Computed values

## Li₂TlBiCl₆ (Fm3̄m, #225)
GGA-PBEsol results
hole effective mass (harmonic mean over directions): 0.161 m_e